Computed values

CoFePd3Ni3 (space group P-4m2) | SevenNet-l3i5 (machine-learned potential) | volume 12.8 Å3/atom
Y2AsPSe8 (space group I-4m2, #119) | SevenNet-l3i5 (machine-learned potential) | lowest optical phonon frequency at Γ (imaginary shown as negative) -30.79 1/cm
Ni3PtSi4 (space group Pm, #6), under biaxial strain of -0.5% in the (001) plane | GFN1-xTB (tight binding) (remark: doubtful: it relaxed to a cell whose proportions differ from the given one's by over 8%) | volume 14.5 Å3/atom
Ga4P2AsSb (space group Cm, #8) | vdW-DF | volume 25.4 Å3/atom
Pb3Zr2SnO9 (space group Pm) | r2SCAN | average electron effective mass 0.39 m_e
GaCuSiO4 (space group Cc, #9), under biaxial strain of +0.5% in the (001) plane | r2SCAN+D4 | volume 11.2 Å3/atom
AlNiCoTa (space group P4mm, #99) | PBE | volume 13.0 Å3/atom
3C-SiC (space group F-43m, #216) | PBE (remark: doubtful: it includes the strain energy of another functional's geometry) | energy per atom referenced to the R3m structure 0.52 meV/atom
NbTiO4 (space group Pca2_1, #29), under biaxial strain of -1.2% in the (100) plane | PBE | largest Ti–ligand distance in the first coordination shell 2.173 angstrom | out-of-plane strain ε⊥ for the (100) orientation 1.368 %
TiHfPb2O6 (space group R3m, #160), under biaxial strain of +0.5% in the (11-20) plane | GLLB-SC (remark: doubtful) | mh* (harmonic average over directions) 0.719 m_e
AsSe (space group P-3m1, #164) | PET-OMat-S+D3(BJ) (machine-learned potential) | E_f -0.09 eV/atom [expt.: As4Se4 (monoclinic, P21/c): formation enthalpy = -154 kJ/mol (298.15 K)]
InSbTe3, 2D sheet | rev-vdW-DF2 | work function φ 5.13 eV